Task: estimate the B2GP-PLYP-D3(BJ)//ωB97X-D3(BJ) result for the gas-phase dissociation ScCl2(SMe) → ScCl(SMe) + Cl (remark: not checked against measurements; an electronic state is unsure).
Answer: BDE(0 K) 5.50 eV

Task: estimate the PBE0-D3(BJ)//ωB97X-D3(BJ) result for the gas-phase dissociation AlH3(OMe2) → AlH2(OMe2) + H (remark: not checked against measurements).
Answer: BDE(0 K) 3.52 eV

Q: What does r2SCAN-D4//ωB97X-D3(BJ) give for the vapor-phase elimination of atomic Br from HfOBr to give HfO (remark: not checked against measurements)?
A: The BDE(0 K) is 4.12 eV.

Q: What does B2GP-PLYP-D3(BJ)//ωB97X-D3(BJ) give for the gas-phase dissociation GaMe(NHMe) → Ga(NHMe) + CH3 (remark: not checked against measurements)?
A: The BDE(0 K) is 1.11 eV.

Task: estimate the B2GP-PLYP-D3(BJ)//ωB97X-D3(BJ) result for the gas-phase dissociation SnF(NH2)2 → Sn(NH2)2 + F (remark: not checked against measurements).
Answer: BDE(0 K) 3.05 eV

Q: What does ωB97M-V//ωB97X-D3(BJ) give for the gas-phase dissociation TaMeCl4 → TaMeCl3 + Cl (remark: not checked against measurements)?
A: The BDE(0 K) is 3.76 eV.

Task: estimate the r2SCAN-D4//ωB97X-D3(BJ) result for the gas-phase dissociation iPr-fmd → (CH3)2CHNCHN + iPr (parent molecule: the neutral radical of the N,N'-diisopropylformamidinato ligand) (remark: not checked against measurements).
Answer: BDE(0 K) 2.97 eV

Task: estimate the CCSD(T)//ωB97X-D3(BJ) result for the gas-phase dissociation Te(OH)(OiPr) → Te(OiPr) + OH (remark: not checked against measurements).
Answer: BDE(0 K) 2.91 eV

Q: What does r2SCAN-D4//ωB97X-D3(BJ) give for the gas-phase dissociation nPrNH2 → C2H5 + CH2NH2 (parent molecule: propylamine) (remark: not checked against measurements)?
A: The BDE(0 K) is 3.03 eV.

Task: estimate the B2GP-PLYP-D3(BJ)//ωB97X-D3(BJ) result for the gas-phase dissociation WCl5(NCMe) → WCl5 + MeCN (NCMe: acetonitrile) (remark: not checked against measurements).
Answer: BDE(0 K) 0.91 eV

Task: estimate the r2SCAN-D4//ωB97X-D3(BJ) result for the gas-phase dissociation IrCp(CO)2 → IrCp(CO) + CO (remark: not checked against measurements; a ground state's spin is unsure).
Answer: BDE(0 K) 3.12 eV

Q: What does PBE0-D3(BJ)//ωB97X-D3(BJ) give for the gas-phase dissociation SiF3(NHMe) → SiF2(NHMe) + F (remark: not checked against measurements)?
A: The BDE(0 K) is 6.74 eV.